Computed values

Task: estimate the RPBE-D3//r2SCAN+rVV10 result for (3-aminopropyl)triethoxysilane adsorbed on dried amorphous SiO2, with strained, exposed Si and 1.4 free OH per nm² (molecular adsorption, coverage 0.69 nm⁻²) (remark: the same calculation in r2SCAN+rVV10 missed its lab check; one small patch, and a learned potential made the glass; the surface is metastable, as it has a lower form).
Answer: adsorbate binding energy E_b (more negative = stronger binding) -2.44 eV

Q: What does CCSD(T)-corrected RPA+rSE//r2SCAN+rVV10 give for NH3 adsorbed on Si(100)-(2×1), with one NH2 and one H on each dimer, and every NH2 on the same side of the row (coverage 0.85 per nm², intact) (remark: not checked against measurements)?
A: The adsorbate binding energy E_b (more negative = stronger binding) is -0.38 eV.

Q: What does ωB97M-V//r2SCAN+rVV10 give for GeMe4 adsorbed on hydroxylated α-Al2O3(0001), with 15.3 bridging OH per nm² (molecular adsorption, coverage 0.73 nm⁻²) (remark: not checked against measurements)?
A: The adsorbate binding energy E_b (more negative = stronger binding) is -0.49 eV.